Calculated properties

* clausthalite (lead(II) selenide), -0.5% (110) biaxial strain: DD-r²SCANH+SOC (remark: doubtful: the gap is so narrow that the bands may be crossed or inverted) calculated electronic band gap 0.1 eV; vs experiment: unstrained PbSe (Fm-3m): band gap 0.28 eV (300 K, direct)
* NaSrSCl (space group R3m): GGA-PBEsol static dielectric constant 9